Crystal & Symmetry & Case & Method & Remark & Result \\
\hline
reactant complex of the gas-phase ligand exchange Ni(tmeda)Cl2 + AlI3 → Ni(tmeda)ClI + AlClI2 & - & triplet; tmeda: tetramethylethylenediamine & ωB97X-D3(BJ) & - & distance between the Al and Cl atoms that become bonded in the reaction 2.26 Å; aluminum-chlorine bond order from Mayer analysis for the bond that the reaction forms 0.74 \\
La at the coincidence interface of Cu(111) with bcc Ta(110) & - & minimum-energy site, one solute / 0.78 nm², 14:10 surface supercell match, θ = 10.2°, Ta strains 3.1% and -2.7% & r2SCAN & an idealized interface, with no sites tried inside the Ta & d_min(La-Cu) at the La solute 2.68 Å; La solute charge from Bader analysis 1.17 e; Voronoi volume of the La solute 15.2 Å^3 \\
Mo3Al & Pm-3n, No. 223 & self-supporting film (orientation (100), thickness 1.18 nm), transport at 300 K along the in-plane <100> axis of higher resistivity, slab of 9 atomic layers ending in Al/Mo planes on both sides & PBEsol on rescaled r2SCAN geometries & not checked against measurements & ballistic conductance per unit width for a Fermi level shift of -0.2 eV 9.56 G₀/nm; ballistic conductance per unit width for a Fermi level shift of -0.1 eV 9.29 G₀/nm; ballistic conductance per unit width for a Fermi level shift of +0.1 eV 8.71 G₀/nm; ballistic conductance per unit width for a Fermi level shift of +0.2 eV 9.11 G₀/nm \\
MoSi2 & I4/mmm, No. 139 & hydrogen trapped by the silicon vacancy, H adjacent to 1 Mo and 4 Si, including the cost of creating the Si vacancy, relative to gas-phase H2 and pure silicon & RPBE on rescaled r2SCAN geometries & not checked against measurements; vacancy energies converge slowly with the cell's size in this crystal & solution energy without ZPE correction 1.97 eV; heat of solution with the ZPE correction calculated in r2SCAN 1.99 eV \\
GaAs & - & Se–vacancy defect pair (Se_As–V_As), net magnetization 0 μB (q = +2), 1 μB (q = +1) & r2SCAN & one charge is never the lowest (negative U); the pair isn't bound at some charges; such energies were too low in their lab check & classical (Franck-Condon) emission energy for radiative electron capture at charge +2 0.12 eV; vertical hole photoionization energy of the defect in charge state +2 0.84 eV \\
bare β-Si3N4 (0001) surface & - & C atom (bonded to H and 2 C, and to Si of the surface) of intact adsorbed Pt(MeCp)Me3, adsorption density 0.67 nm⁻² & r2SCAN on r2SCAN+rVV10 geometries & the surface is metastable, as it has a lower form; partly dissociated, with a bond stretched by over 18%; at best metastable, as a reacted form is lower & initial-state Bader charge of C (no core hole) -0.60 e; QTAIM charge of C in the presence of the core hole, including the hole's charge -1.42 e; screening electrons gained by the adsorbate with the core hole (Bader count, which overstates charge transfer) 0.23 \\
amorphous In-Ga-Zn oxide (In:Ga:Zn = 3:1:1) & - & Ga atom (bonded to 5 O; 3.85 Å from the defect) at an O vacancy holding two H (charge 0; as two H on metals; the missing O was bonded to 4 In; nearest metals In at 2.1 Å, In at 2.2 Å, In at 2.4 Å, In at 2.6 Å and In at 3.8 Å) & LAK on r2SCAN geometries & such values missed their lab check; a learned potential made the glass; the structure isn't a minimum in HSE06 & ⁷¹Ga QCC (C_Q) -17.3 MHz \\
α-cristobalite SiO2(101) slab with 4.9 single Si–OH groups per square nanometer of surface & - & reaction O-Ta(NMe2)4* + H2S → O-Ta(NMe2)3(SH)* + HNMe2 (co-reactant's ligand exchange; following O-H* + Ta(NMe2)5 → O-Ta(NMe2)4* + HNMe2; the grafted Ta is bonded to one O of the surface), periodic cell with a 1.63 nm² cross section & HSE06-D3(BJ)//r2SCAN+rVV10 & r2SCAN+rVV10 missed its lab check on barriers; a lower path may exist & barrier height ΔE‡ referenced to the adsorbed reactant state 0.15 eV; energy of the transition state with respect to the infinitely separated reactants -0.32 eV; reverse barrier from the adsorbed products 0.99 eV; largest energy rise from any state to any later state along the reaction coordinate, including product desorption 0.71 eV \\
amorphous In-Ga-Zn oxide (In:Ga:Zn = 4:1:1) & - & O atom (bonded to 3 In and 1 Ga at 1.96 to 2.44 Å), defect-free, quenched sample 6 & r2SCAN with semicore states & such values missed their lab check; a learned potential made the glass & C_Q(¹⁷O) 3.44 MHz \\
IrO2 & P4_2/mnm, No. 136 & Cl at an interstitial site, Cl on the O site with the host atom pushed off it, p(Cl2) = 1 bar, assuming no compound formation & r2SCAN+rVV10 on rescaled r2SCAN geometries & not checked against measurements & log10 of the chlorine solubility (atoms per host atom) at 100 °C -85.8; log10 of the chlorine solubility (atoms per host atom) at 400 °C -49.4; log10 of the chlorine solubility (atoms per host atom) at 800 °C -32.4 \\
near-interfacial V_O defect with one Se atom added, a-SiO2 on a-InGaZnO4 & - & distance from interface 1 into the amorphous InGaZnO4: 1.3 Å & HISS & one site in one model; shallow levels aren't counted; the passivant doesn't stay bonded at the defect; includes a wider rearrangement of the stack; a more oxidized form may be more stable & stable charge state at the VBM of amorphous InGaZnO4 6 e; most stable charge state when E_F lies at the CBM of a-InGaZnO4 0.00 e \\
alpha-As2Te3 & C2/m, No. 12 & Ni-for-As substitution, 4i lattice site, nearest-neighbour shell of 6 Te atoms, mean separation 2.88 Å & r2SCAN+rVV10 & - & d_min(Ni–Te), q = +1 2.54 Å; distance of the Ni atom from the lattice site, charge +1 0.13 Å; d_min(Ni–Te), q = 0 2.52 Å; distance of the Ni atom from the lattice site, charge 0 0.10 Å \\
diffusion of the interstitial C along the coincidence interface of RuAl(110) with Ti-terminated TiN(111) & - & coincidence-site match of 13:21 surface cells, θ = 11.3°, TiN strain 1.7%, -1.2% & r2SCAN & this method missed its lab check; an idealized interface & defect formation energy at the boundary minus that of the same defect in bulk RuAl -1.73 eV \\
polar orthorhombic (Pca21) Hf0.5Zr0.5O2 with Ga on 3.12% of the cation sites and F on 1.56% of the anion sites & - & stress-free, one quasi-random Zr16Hf15GaO63F cell, single domain, axis 1 the long one and 3 along the polarization as counted from fluorite & PBEsol & not checked against measurements & piezoelectric stress constant e33 -1.49 C m⁻²; piezoelectric stress constant e31 -1.77 C m⁻²; piezoelectric stress constant e32 -1.61 C m⁻²; piezoelectric stress constant e15 -0.33 C m⁻²; piezoelectric stress constant e24 0.72 C m⁻² \\
W(NtBu)2(NMe2)2 adsorbed on bare MgO(100) & - & molecular adsorbate, areal density 0.57 nm⁻² & r2SCAN+rVV10 & - & adsorbate net charge from Bader analysis -0.30 e; vacuum level shift upon adsorption -0.21 eV \\
monoclinic ZrO2 & P21/c & Pd on Zr's site, charge +2, spin 1, about C1 symmetry & PBEsol on HSE06 geometries & a lower, rearranged state exists & total net spin on oxygen atoms 1.88 electrons; total net spin on palladium atoms 0.17 electrons; total net spin on zirconium atoms -0.05 electrons \\
4H-SiC & - & Ga–Mg defect pair (Ga_Si–Mg_Si), 4H polytype, charge -1, spin 1, on the hexagonal site of Si and the quasi-cubic site of Si, about C1 symmetry, nucleus: Mg with 4 C at 2.06 to 2.16 Å, part of the defect, 2.11 Å from the atom with the most spin & HSE06 & the ground state is unsure & ²⁵Mg quadrupolar coupling constant C_Q -13.9 MHz; quadrupolar asymmetry parameter η_Q 0.43; atomic spin population (Voronoi partitioning) 0.108 electrons; atomic s spin population ρ_s (PAW sphere) -0.004 electrons; atomic p spin population ρ_p (PAW sphere) 0.036 electrons; integrated d spin density inside the atomic PAW sphere 0.013 electrons \\
elementary step CH4* → CH3* + H* on NiSi(111) (Ni/Si termination) precovered with 5.2 CH3 nm⁻² & - & simulation cell of 1.16 nm² in the surface plane & r2SCAN+rVV10//rev-vdW-DF2 & not checked against measurements & energy of reaction with all species adsorbed separately 0.81 eV \\
unsupported ML h-BN & - & one impact of a neutral 25 eV Ar atom, incident along the surface normal, aim point 0.1 Å from the topmost B, trajectory 0.10 Å from a top B and 1.38 Å from a top N, T = 0 K, depth measured down from the topmost host atom (negative above) & r2SCAN molecular dynamics & one trajectory, not a mean & change in potential energy ΔU at t = 72.9 fs 9.54 eV; change in potential energy ΔU at t = 107.4 fs 13.38 eV; change in potential energy ΔU at t = 149.3 fs 10.60 eV; change in potential energy ΔU at t = 191.2 fs 11.86 eV \\
GaN capped with Si3N4 on its polar surfaces & - & interstitial H (charge -1; 1.0 Å into the amorphous Si3N4 from the interface at the N face (000-1) of GaN; nearest its centre are H at 0.0 Å, Si at 1.5 Å and H at 2.2 Å) in a stack & PBEsol on HSE06 geometries & atoms' shifts narrowly missed their lab check; one small model of the interface & initial-state Si 2p binding energy shift due to the defect, for a single atom 1.5 Å from the defect centre -1.20 eV; defect-induced chemical shift of the nitrogen 1s binding energy (initial state, one atom, lower-valued of 2 environments at 2.3 Å from the defect centre) -1.59 eV; initial-state ΔBE(N 1s) due to the defect (single atom, higher ΔBE of 2 site types 2.3 Å from defect center) -1.08 eV; initial-state N 1s binding energy shift due to the defect, for a single atom 2.6 Å from the defect centre -0.35 eV; initial-state N 1s binding energy shift due to the defect, for a single atom 2.7 Å from the defect centre -0.55 eV; initial-state Ga 2p binding energy shift due to the defect, for a single atom 2.8 Å from the defect centre -0.44 eV \\
the first intermediate in the aqueous cleavage of the Si-O bond of Si(OSiH3)2(OH)-OH (a cluster model of SiO2) by H2PO4⁻ & - & 3 further explicit waters, etchant at 1 mol/L, associative path; at this point: adduct & ωB97M-V/SMD//B3LYP-D4 & - & WBI(Si–O_leaving) 0.75; IAO charge on the central Si atom 1.86 e; intrinsic atomic orbital (IAO) charge of the departing oxygen -0.93 e \\
the aqueous oxidation of the Si-Si bond of SiH(SiH3)F-SiH3 (a cluster model of silicon) by H2O2 with F⁻ & - & 3 further explicit waters, etchant at 1 mol/L, its parts already together, multistep oxidation & DLPNO-CCSD(T)/CBS//B3LYP-D4 plus ωB97M-V/SMD solvation & this method missed its lab check & relative Gibbs energy of the pre-reactive complex (25 °C, separated reactants as zero) 19.5 kJ/mol; Gibbs energy of the addition intermediate at 25 °C measured from the isolated reactants 25.1 kJ/mol; relative Gibbs energy of TS2 at 25 °C (forming Si–O, breaking Si–Si and O–O, 3 H transfers, separated reactants = 0) 43.4 kJ/mol; G_rel of the product complex (25 °C, reference: infinitely separated reactants) -540.6 kJ/mol \\
TiN(100) after 2.8 per nm² N-to-3 Cl replacements on the bare surface & - & recoil ejection of TiCl from the surface, collective outward-normal kick to TiCl including bridging ligands, 1 Ti-N, 3 Ti-Cl and 1 Cl-Ti surface bonds, Ti 0.48 Å below the highest atom, 0.71 nm² cell, 0 K & r2SCAN & - & average net atomic charge (Bader) per Cl atom bonded to it before the recoil is applied -0.66 e; average net atomic charge (Bader) per N atom bonded to it before the recoil is applied -1.85 e; average net atomic charge (Bader) per Ti atom bonded to it before the recoil is applied 1.81 e \\
hydroxylated (010) face of beta-Ga2O3 bearing 5.8 terminal and 5.8 bridging OH groups per square nanometer & - & surface Ga atom (bonded to 5 O, and to Cl of the adsorbate; 1.7 Å below the adsorbate-free surface's top heavy atom) beside reacted HCl (split into Cl (on Ga) and H (on O)), adsorption density 0.73 nm⁻² & PBEsol ΔSCF on r2SCAN+rVV10 geometries & its lab check passed, but had no case like this; other products may be lower & ΔBE(Ga 2p3/2) vs. the substrate peak 0.01 eV \\